First-principles data

When the complex formed by F at an interstitial site and Sc at the Si position in 4H-SiC (4H polytype, charge +1, spin 1/2, on the quasi-cubic site of Si, about Cs symmetry, nucleus: C with 3 Si at 1.82 to 1.85 Å and 1 Sc at 2.06 Å, 3.69 Å from the atom with the most spin, mean of 2 alike) is calculated with r2SCAN on HSE06 geometries (remark: in a test radical the isotropic part was over 25% off the all-electron value), the isotropic ¹³C hyperfine coupling a is 4.07 MHz and the axial ¹³C hyperfine coupling b (A∥ = a + 2b) is 3.86 MHz. When Al on C's site next to Mg on C's site in C in Fd-3m (charge +1, spin 1, about C3v symmetry, nucleus: C with 4 C at 1.51 to 1.55 Å, 1.51 Å from the atom with the most spin, mean of 6 alike) is calculated with DD-PBE0 on HSE06 geometries, the isotropic ¹³C hyperfine coupling a is -4.72 MHz, the axial ¹³C hyperfine coupling b (A∥ = a + 2b) is 1.50 MHz and the net spin on the atom (in its Voronoi cell) is 0.013 electrons.